First-principles data

crystal & symmetry & case & functional & remark & result \\
\hline
tetragonal Fe2 Rh1 Zr3 (110) & P4/mmm, no. 123 & film thickness 9.0 Å & GGA-PBEsol & - & computed band gap Eg 0.0 eV \\
monoclinic V6C5 & C2/m & (110) surface, 8.4 Å film & r2SCAN meta-GGA & - & γ_surf 3.1 J/m² \\
monoclinic Hg1 K2 Se1 Te1 (010) & P2₁/m, no. 11 & film thickness 9.1 Å & DFT-LDA & doubtful: it includes the strain energy of another functional's geometry & γ_surf 0.3 J/m² \\
Zr4VIrGa2 & I4/mmm & - & HSEsol & - & DOS near EF (about ±0.4 eV) 0.474 states/eV per atom \\
Nb5Cr & Cmmm & neutral H interstitial, 24-atom cell, Cr-rich & PET-OMat-S (machine-learned potential) & - & energy of formation -0.4 eV \\
tetragonal dihafnium silicide & I4/mcm, no. 140 & Pt_Hf center, 1 out of 16 & r2SCAN meta-GGA & - & substitution energy 0.8 eV \\
Ga3AlP2As2 & Cmm2 & neutral Ga-on-As antisite, 32-atom cell & HISS & doubtful: the moment doesn't fit the electron count, so bands are partly filled on this k-mesh & computed max. energy gap near EF 0.608 eV; computed energy of the lowest unoccupied state relative to the highest occupied state 0.000 eV; net spin magnetisation per cell 0.744 μB; largest atomic spin magnetic moment 0.118 μB \\
tetragonal Fe1 Hf1 Ni1 Si2 (100) & I4̄m2, no. 119 & film thickness 5.5 Å & GGA-PBEsol & - & magnetic moment per atom 0.1 μB/atom \\
Ti2Nb2CN3 & P4mm & (110) surface, 4.3 Å film & HSE06 hybrid DFT & - & computed band gap Eg 0.0 eV \\
VPd5Cu4 & P4/mmm & - & DFT-LDA & - & DOS near EF (about ±0.2 eV) 0.554 states/eV per atom; spin polarisation near the Fermi level 22.50 %; largest atomic spin magnetic moment 1.210 μB \\
rhombohedral ordered Mg₀.₅Hg₀.₂₅Zn₀.₂₅S & R3m, no. 160 & Se_S center (next to 4 Mg), Se doping level: 25% & r2SCAN+rVV10 & - & computed max. energy gap near EF 1.491 eV; computed energy of the lowest unoccupied state relative to the highest occupied state 1.491 eV \\
tetragonal Cu4 Ga3 La2 Sn1 & P4̄m2, no. 115 & neutral Cu_Ga center (5-fold site), vs. pure elements, 30 atoms/cell & PET-OMat-S (machine-learned potential) & - & energy of formation 1.1 eV \\